CrH6Li3 (space group C2/m) by r2SCAN => elastic Debye temperature 591.5 K